LiCuZr$_2$S$_4$ (P2/m) was studied in PBEsol, where its theoretical density equals 4.83 g cm⁻³ and its total DOS at the Fermi energy equals 0.32 per eV per atom.
Within r2SCAN+rVV10, ZrTeI (F$\bar{4}$3m) is found to have a compression modulus of 35 GPa.